Formula  Space group  Functional  Reflectance (450 nm) [%]  Reflectance (550 nm) [%]  Reflectance (633 nm) [%]  Reflectance (650 nm) [%]
HfRhPdAl  F-43m  r2SCAN meta-GGA  35  34  37  39
tetragonal ordered Ba0.2Ca0.8Au  P4/mmm, No. 123  r2SCAN meta-GGA  42  32  57  62
hexagonal Zr3PdPt2In3  P-62m, No. 189  r2SCAN meta-GGA  48  57  57  57
orthorhombic Ag3Zn2In  Pmmn, No. 59  r2SCAN meta-GGA  71  77  74  73
monoclinic Pd8InAl2  C2/m, No. 12  r2SCAN meta-GGA  54  58  61  62
Y2NiRhAl4  Amm2  r2SCAN meta-GGA  52  52  53  54
orthorhombic LaCuSi3  Cmmm, No. 65  r2SCAN meta-GGA  53  55  57  58
rhombohedral Hf2CBi2  R-3m, No. 166  r2SCAN+rVV10  54  55  59  60
hexagonal Ir2Si3  P63/mmc, No. 194  r2SCAN meta-GGA  41  44  46  47
monoclinic Mg8NiAu2  C2/m, No. 12  r2SCAN meta-GGA  72  77  74  73
tetragonal Y2ScRu5B2  P4/mbm, No. 127  r2SCAN meta-GGA  42  40  54  57
tetragonal Y2CoIr3Si4  P-4m2, No. 115  r2SCAN meta-GGA  47  52  56  56
cubic TiFe2Co  F-43m, No. 216  r2SCAN meta-GGA  53  57  54  53
Ta4CoAl  P4/mcc  r2SCAN meta-GGA  53  53  56  56
monoclinic TiW  P21/m, No. 11  r2SCAN meta-GGA  50  51  52  53
tetragonal CuAu6In  P4/mmm, No. 123  r2SCAN meta-GGA  51  51  79  84